DFT results

* Pca2₁ HfO2 with 3.12% Be on cation sites, compensated by vacancies on 1.56% of O sites, εxx = εyy = 0% referred to the polar phase's (001) plane, this phase's own lowest-energy orientation, one SQS realization, Hf31BeO63: r²SCAN+rVV10 Be effective coordination number 3.0, average bond length of Be 1.566 Å, Hf effective coordination number 6.7, average bond length of Hf 2.126 Å, O effective coordination number 3.3, average bond length of O 2.100 Å